Simulation summary

B2 CuPd by PBEsol => DOS within ~0.4 eV of EF 1.097 states/eV per atom
Cu2Sc5 (No. 15) by PBEsol => DOS within ~0.4 eV of EF 1.050 states/eV per atom
La6CaTe8 (No. 139), neutral V_Te defect (5-fold site), 30-atom host supercell by TM => DOS within ~0.4 eV of EF 0.541 states/eV per atom
TaTiBa2O6 (No. 225), neutral V_Ti defect, 40-atom host supercell by r²SCAN => DOS within ~0.4 eV of EF 0.001 states/eV per atom
Ni12Sc2P7 (No. 174), Hf_Sc defect (15-fold site), 1 of 4 replaced by HSEsol => DOS within ~0.4 eV of EF 0.307 states/eV per atom
ZrHfN (No. 156) by optB88-vdW => DOS within ~0.4 eV of EF 0.752 states/eV per atom
A15 Nb3Ge, Zn_Ge defect, 1 of 8 replaced by vdW-DF3-opt1 => DOS within ~0.4 eV of EF 1.129 states/eV per atom
Pt2AgGa (P4/mmm) by r²SCAN+SOC => DOS within ~0.4 eV of EF 0.246 states/eV per atom
RuTiGe (No. 62) by r²SCAN => DOS within ~0.4 eV of EF 0.458 states/eV per atom
Ni4Pt4Ge5Si3 (No. 8), Fe_Ni defect (next to 3 Ge and 3 Si), 1 of 8 replaced by PBEsol => DOS within ~0.4 eV of EF 0.314 states/eV per atom
B4AlSbP2As2 (No. 44) by r²SCAN => DOS within ~0.4 eV of EF 0.112 states/eV per atom
AuYMg2 (No. 216) by MS1 => DOS within ~0.4 eV of EF 0.494 states/eV per atom
Cu2AuPd5 (No. 139) by LDA => DOS within ~0.4 eV of EF 0.929 states/eV per atom
CaCu6As2 (P4/mmm), neutral As-on-Cu antisite (12-fold site), 36-atom cell by r²SCAN+D4 => DOS within ~0.4 eV of EF 0.288 states/eV per atom
cubic TaC by N12-SX => DOS within ~0.4 eV of EF 0.233 states/eV per atom
MgPt2Ni (P4/mmm) by PBEsol => DOS within ~0.4 eV of EF 0.938 states/eV per atom, DOS spin polarization near EF -13.52 %, highest spin moment of any atom 0.507 μB
Sn2Rh (No. 140), Ge_Sn defect, 1 of 16 replaced by HSE06 => DOS within ~0.4 eV of EF 0.301 states/eV per atom
IrMoV2 (No. 225) by PBEsol => DOS within ~0.4 eV of EF 1.134 states/eV per atom
W2Ta5Ti5 (No. 12), neutral Ti_Ta defect (site 1 of 3), 36-atom host supercell by PBEsol => DOS within ~0.4 eV of EF 1.392 states/eV per atom
CuNiCoSi (No. 216), Au_Co defect, 1 of 8 replaced by r²SCAN => DOS within ~0.4 eV of EF 0.416 states/eV per atom, DOS spin polarization near EF -11.94 %, highest spin moment of any atom 1.504 μB
rocksalt CdO by TASK (remark: doubtful: the average over energy may be far from the value at the Fermi level itself, and can even change the other way) => DOS within ~0.4 eV of EF 0.034 states/eV per atom
Mo6SrSe8 (No. 148) by r²SCAN => DOS within ~0.4 eV of EF 0.380 states/eV per atom
Hf3Si2 (No. 127), Ni_Hf defect (4-fold site), 1 of 18 replaced by AM05 => DOS within ~0.4 eV of EF 0.658 states/eV per atom
Sn2Al4Ca3 (No. 157), neutral V_Al defect (9-fold site), 54-atom host supercell by HSE06 => DOS within ~0.4 eV of EF 0.331 states/eV per atom